Task: estimate the transition-state theory on optB88-vdW//r2SCAN+rVV10 result for MoOCl4 adsorbed on α-cristobalite SiO2(101) with 4.9 Si-H per nm² (1.63 nm² cell, gas at 10 Pa) (remark: not checked against measurements).
Answer: base-10 logarithm of the equilibrium fractional coverage of the intact adsorbate at 250 °C, without reactions -7.6